Calculated properties

tetragonal AgAsGa2Se2 in I-4m2 | r2SCAN's bands fitted to HSE06's (with spin-orbit coupling) | band-gap energy of the bands employed, from HSE06 with spin-orbit coupling (SOC): 0.84 eV
monoclinic AgAs2LaZn in P2/m | r2SCAN+rVV10 | bulk elastic modulus: 79 GPa
rhombohedral In2Mg3Se6 in R3 | AMSET without the carriers' screening of phonons (r2SCAN's bands fitted to HSE06's, with spin-orbit coupling) | fraction of electron scattering due to polar phonons in the pure crystal at 600 K: 98 % | thermoelectric power factor (PF) anisotropy ratio, best/worst axis, with electron doping optimised for the best axis (AMSET, T = 600 K): 1.3 | n-type PF_max at 600 K (AMSET, best axis): 3.3 μW/(cm K²) | electron conductivity σn at 600 K (10¹⁹ electrons/cm³, AMSET): 71 S/cm | AMSET-calculated mobility at 600 K for an electron concentration of 10¹⁹ cm⁻³: 44 cm²/Vs
rhombohedral Sb8Te9 in R-3m, (01-15)-oriented surface | r²SCAN (remark: perhaps lowered by a distortion) | γ_surf: 0.3 J m-2